{"formula": "CH₃C(O)CHC(CH₂)O adsorbed on the Ru(101̄5) surface", "xc": "RPBE//rev-vdW-DF2", "remark": "the same calculation in rev-vdW-DF2 missed its lab check", "formation energy (against CH4(g), H2O(g) and H2(g)) [eV]": 5.83}